DFT results

crystal, space group, method, energy of formation [eV/atom]
trigonal ordered In0.25Ga0.75P0.75As0.25, P3m1, DFT (PBEsol), -0.30